DFT results

With r2SCAN+rVV10, we obtain for the reaction Al(CH3)2* + F* + CH4(g) → Al(CH3)3* + HF(g) at a top Al atom (originally bonded to 3 F and 3 O) on α-Al2O3(0001) slab with a fluorinated surface holding 10.2 F per nm² (reconstructed surface, 1.37 nm² cell) (remark: not checked against measurements; a state may be metastable; the starting site has a lower form; the surface has many rebuilt forms, and lower ones may exist) a reaction energy of the ligand's uptake of 2.24 eV.
Calculations on substitutional Ni on the Ru site (Ni(Ru)) in Ru-Al compound RuAl (Pm-3m, No. 221) with RPBE on r2SCAN geometries (remark: not checked against measurements) yield a solution energy (against bulk Ni and bulk Ru) of -0.29 eV.
With optB86b-vdW on r2SCAN geometries, we obtain for Pt on Ti's site in Ti2N (P42/mnm) (rich limits set by the pure elements or spontaneous vacancies, ignoring other compounds) (remark: not checked against measurements) a solution energy (Ti-rich, Pt from bulk Pt) of 2.75 eV and a solution energy (N-rich, Pt from bulk Pt) of 0.58 eV.
Calculations on polar Pca2₁ Hf0.5Zr0.5O2 with cation-site fractions of 12.5% Al and 6.25% W (relaxed lattice parameters and positions (zero stress), one Hf13Zr13Al4W2O64 SQS, no configurational averaging) with DFT (LDA) yield a mean static permittivity (at fixed strain) of 24.8, a static permittivity along the long axis a (at fixed strain) of 20.1, a static permittivity along b (at fixed strain) of 28.0 and a static permittivity along the polar axis c (at fixed strain) of 26.2.
Calculations on a Ga atom (bonded to 3 N at 1.98 to 2.01 Å and 1 Si at 2.52 Å; 0.0 Å from the defect's centre; 0.5 Å into the GaN from the interface at the Ga face (0001) of GaN) at a Ga dangling bond (backed by three N) (charge -1; 0.5 Å into the GaN from the interface at the Ga face (0001) of GaN) in a stack of Si3N4 on the polar faces of GaN with HSE06 ΔSCF (remark: atoms' shifts narrowly missed their lab check; one small model of the interface; the defect has rebonded away from its first site) yield a core-level Ga 2p binding-energy shift (relative to the mean line inside the GaN without the defect) of -0.50 eV.
With r2SCAN+SOC, we obtain for yttrium nickel boride (YNi2B2) (C2/c, No. 15) (r²SCAN geometry, b < c < a setting) a mean Fermi velocity of 3.79 ×10⁵ m/s.
With optB88-vdW//r2SCAN+rVV10, we obtain for the reaction Mo(NtBu)2(NMe2)* + H2 → MoH(NtBu)(NHtBu)(NMe2)* on methylated amorphous SiO2 (a model of SiOCH), with 2.8 Si-CH3 and 1.4 OH per nm², carrying the product of O-H* + Mo(NtBu)2(NMe2)2 → O-Mo(NtBu)2(NMe2)* + HNMe2 (supercell area of 1.45 nm²) (remark: not checked against measurements; one patch of a glass that a learned potential made; the reference surface relaxed to a lower form; the slab may have a lower form) an activation barrier (from the adsorbed state) of 1.57 eV, a transition-state energy (relative to the separated reactants) of 1.49 eV and a reaction energy (from the separated reactants to the adsorbed products) of -0.01 eV.
Calculations on a freestanding (011)-oriented Hf0.5Zr0.5O2 thin film 8 cation layers thick, cut from the ferroelectric orthorhombic Pca2_1 phase (polar axis c, Hf and Zr in alternate planes, with 1 × (O replaced by N on the positive face and H⁺ added on the negative face) per 37 Å² cell) with r2SCAN+rVV10 (remark: not checked against measurements; sensitive to the arrangement of H; the k-mesh can miss a band edge) yield an electron affinity (from the bulk band edge, polarization's positive face) of 1.81 eV and an electron affinity (from the bulk band edge, polarization's negative face) of 1.54 eV.
With PBEsol on HSE06 geometries, we obtain for a Se-vacancy complex (Se(Si)–Vac(Si)) in c-Si (charge +1, spin 1/2, about Cs symmetry, nucleus: Si with 4 Si at 2.35 to 2.36 Å, 3.83 Å from the atom with the most spin, mean of 2 alike) a net spin on the atom (in its Voronoi cell) of 0.035 electrons.
With HISS, we obtain for N on O's site in amorphous In2O3 (at an O site originally bonded to In at 2.10 Å, In at 2.18 Å, In at 2.21 Å, In at 2.22 Å) (remark: a learned potential made the glass; not checked against measurements, and a related check on crystals missed; one site in one model) a reaction energy of filling the O vacancy (negative if favourable) (from ½N2, charge +2 when empty and -1 when filled, Fermi level at the conduction band minimum) of 1.19 eV.
Calculations on substitutional Mn on the Ga site (Mn(Ga)) in indium gallium zinc oxide (InGaZnO4) (P2/m, No. 10) (Ga and Zn ordered in rows, charge +2, spin 1, about Cs symmetry, nucleus: In with 6 O at 2.15 to 2.34 Å, 3.61 Å from the atom with the most spin) with DFT-HSE06 (remark: the isotropic part lacks core polarization) yield an isotropic ¹¹⁵In hyperfine coupling a of 4.86 MHz and an axial ¹¹⁵In hyperfine coupling b (A∥ = a + 2b) of 1.38 MHz.
Calculations on the InP(110)-supported Ir_3 cluster (bare support) (most stable isomer identified, with any surface reaction) with r2SCAN+rVV10 (remark: may include a change of the surface itself; an atom lies within the surface; it reacts with the surface, and a lower structure may well be missing) yield a shortest Ir-Ir distance within the cluster of 2.77 Å, a shortest distance to a surface P atom of 2.23 Å, a net Bader charge on the cluster of -1.59 e, a net Hirshfeld spin moment on the cluster of 0.5 μB and an adhesion energy against the free cluster frozen in this shape (positive if bound) of 15.27 eV.